First-principles data

An O atom (bonded to 2 Ga and 1 Zn; 3.71 Å from the defect) at interstitial H (charge +1; as a hydroxyl; nearest metals Ga at 2.5 Å, Zn at 2.5 Å, Zn at 2.9 Å, In at 3.1 Å and In at 3.4 Å) in amorphous InGaZnO4 of low density (5.24 g/cm³) was studied in HSE06 on r²SCAN geometries (remark: such values missed their lab check; a learned potential made the glass), where its electric quadrupole coupling constant C_Q of the O-17 nucleus equals 3.91 MHz.
Within HSE06 on r²SCAN geometries, an O atom (bonded to 1 Ga and 2 Zn; 3.09 Å from the defect) at interstitial H (charge -1; as H on metal; nearest metals Zn at 1.6 Å, Zn at 1.6 Å, Zn at 2.6 Å, Zn at 2.8 Å and Zn at 3.5 Å) in a-GaZnO (Ga:Zn = 1:2) (remark: such values missed their lab check; a learned potential made the glass; usually not the lowest form at this charge; includes a lasting rearrangement of the glass) is found to have an electric quadrupole coupling constant C_Q of the O-17 nucleus of 4.84 MHz.
An O atom (bonded to 2 In and 1 Ga; 3.15 Å from the defect) at interstitial H (charge +1; as a hydroxyl; nearest metals Ga at 2.4 Å, In at 2.5 Å, Zn at 2.6 Å, In at 2.6 Å and Zn at 3.0 Å) in amorphous oxide with a metal composition of In:Ga:Zn = 2:1:1 was studied in HSE06 on r²SCAN geometries (remark: such values missed their lab check; a learned potential made the glass), where its electric quadrupole coupling constant C_Q of the O-17 nucleus equals 5.00 MHz.
An O atom (bonded to 1 In, 1 Ga and 2 Zn at 1.95 to 2.13 Å) in amorphous oxide with a metal composition of In:Ga:Zn = 3:1:1 (defect-free quenched configuration #2) was studied in LAK on r²SCAN geometries (remark: such values missed their lab check; a learned potential made the glass), where its electric quadrupole coupling constant C_Q of the O-17 nucleus equals 2.96 MHz.
Within LAK on r²SCAN geometries, an O atom (bonded to 3 In and 1 Ga; to 2 In and 1 Ga without the defect; 3.65 Å from the defect) at an O vacancy holding two H (charge 0; as two H on metals; the missing O was bonded to 4 In; nearest metals In at 2.1 Å, In at 2.2 Å, In at 2.6 Å, In at 2.6 Å and In at 3.5 Å) in a-InGaO (In:Ga = 2:1) (remark: such values missed their lab check; a learned potential made the glass) is found to have an electric quadrupole coupling constant C_Q of the O-17 nucleus of -2.82 MHz.
An O atom (bonded to 4 In; 3.54 Å from the defect) at an O vacancy (charge 0; the missing O was bonded to 3 In; nearest metals In at 1.6 Å, In at 2.0 Å, In at 2.3 Å, In at 3.6 Å and In at 3.6 Å) in a-InZnO (In:Zn = 2:1) was studied in HSE06 on r²SCAN geometries (remark: such values missed their lab check; a learned potential made the glass; it may ionize in a larger cell), where its electric quadrupole coupling constant C_Q of the O-17 nucleus equals -2.23 MHz.
Within LAK on r²SCAN geometries, an O atom (bonded to 1 In and 2 Ga; 1.95 Å from the defect) at interstitial H (charge +1; as a hydroxyl; nearest metals Ga at 2.4 Å, In at 2.7 Å, Ga at 3.0 Å, Ga at 3.0 Å and In at 3.1 Å) in amorphous In-Ga oxide (In:Ga = 1:1) (remark: such values missed their lab check; a learned potential made the glass) is found to have an electric quadrupole coupling constant C_Q of the O-17 nucleus of 4.38 MHz.
Within DFT (r2SCAN), an O atom (bonded to 1 Ga and 2 Zn; 3.17 Å from the defect) at an O vacancy (charge 0; the missing O was bonded to 1 Ga and 2 Zn; nearest metals Ga at 1.4 Å, Zn at 1.6 Å, Zn at 2.2 Å, Ga at 3.1 Å and Ga at 3.5 Å) in a-GaZnO (Ga:Zn = 1:1) (remark: such values missed their lab check; a learned potential made the glass) is found to have an electric quadrupole coupling constant C_Q of the O-17 nucleus of 4.34 MHz and a quadrupole asymmetry parameter η of 0.88.
An O atom (bonded to 2 In and 2 Zn at 2.04 to 2.13 Å) (the higher in coupling of 2 such) in a-InZnO (In:Zn = 1:2) (defect-free quenched configuration #2) was studied in HSE06 on r²SCAN geometries (remark: such values missed their lab check; a learned potential made the glass), where its electric quadrupole coupling constant C_Q of the O-17 nucleus equals 3.04 MHz.
An O atom (bonded to 3 Ga; 3.07 Å from the defect) at an O vacancy (charge +2; the missing O was bonded to 3 Ga; nearest metals Ga at 2.2 Å, Ga at 2.3 Å, Ga at 2.7 Å, Ga at 3.3 Å and Ga at 3.8 Å) in amorphous form of Ga2O3 was studied in LAK on r²SCAN geometries (remark: such values missed their lab check; a learned potential made the glass), where its electric quadrupole coupling constant C_Q of the O-17 nucleus equals 5.76 MHz.
An O atom (bonded to 2 In and 1 Ga at 1.86 to 2.16 Å) in amorphous oxide with a metal composition of In:Ga:Zn = 2:2:1 (defect-free quenched configuration #5) was studied in r²SCAN with semicore states (remark: such values missed their lab check; a learned potential made the glass), where its electric quadrupole coupling constant C_Q of the O-17 nucleus equals 5.27 MHz.
An O atom (bonded to 1 Ga and 2 Zn at 1.79 to 1.97 Å) in a-GaZnO (Ga:Zn = 1:5) (defect-free quenched configuration #2) was studied in r²SCAN with semicore states (remark: such values missed their lab check; a learned potential made the glass), where its electric quadrupole coupling constant C_Q of the O-17 nucleus equals 4.06 MHz.
An O atom (neighbours Ga at 1.89 Å (which has 4 O), Zn at 1.99 Å (4 O), Ga at 1.99 Å (4 O), In at 2.29 Å (5 O); 2.43 Å from the defect) at interstitial H (charge -1; as H on metal; nearest metals Ga at 1.7 Å, In at 2.1 Å, In at 2.4 Å, Zn at 2.8 Å and In at 3.0 Å) in amorphous oxide with a metal composition of In:Ga:Zn = 1:2:1 was studied in DFT (r2SCAN) (remark: such values missed their lab check; a learned potential made the glass; usually not the lowest form at this charge; includes a lasting rearrangement of the glass), where its electric quadrupole coupling constant C_Q of the O-17 nucleus equals -2.93 MHz and its quadrupole asymmetry parameter η equals 0.46.
An O atom (bonded to 1 In, 1 Ga and 2 Zn at 1.96 to 2.28 Å) in amorphous oxide with a metal composition of In:Ga:Zn = 1:3:2 (defect-free quenched configuration #1) was studied in r²SCAN with semicore states (remark: such values missed their lab check; a learned potential made the glass; the sign means little, as η is near 1), where its electric quadrupole coupling constant C_Q of the O-17 nucleus equals 2.16 MHz.
An O atom (bonded to 4 Zn; 3.68 Å from the defect) at an O vacancy (charge 0; the missing O was bonded to 1 Ga and 3 Zn; nearest metals Ga at 1.6 Å, Zn at 1.6 Å, Zn at 1.9 Å, Zn at 2.5 Å and Zn at 3.3 Å) in amorphous oxide with a metal composition of In:Ga:Zn = 1:3:6 was studied in HSE06 on r²SCAN geometries (remark: such values missed their lab check; a learned potential made the glass), where its electric quadrupole coupling constant C_Q of the O-17 nucleus equals 2.43 MHz.
Within LAK on r²SCAN geometries, an O atom (bonded to 3 In and 1 Zn; 3.82 Å from the defect) at interstitial H (charge -1; as H on metal; nearest metals In at 1.8 Å, Zn at 2.2 Å, Zn at 2.5 Å, Zn at 3.2 Å and In at 3.3 Å) in amorphous oxide with a metal composition of In:Ga:Zn = 5:1:6 (remark: such values missed their lab check; a learned potential made the glass; usually not the lowest form at this charge) is found to have an electric quadrupole coupling constant C_Q of the O-17 nucleus of -1.56 MHz.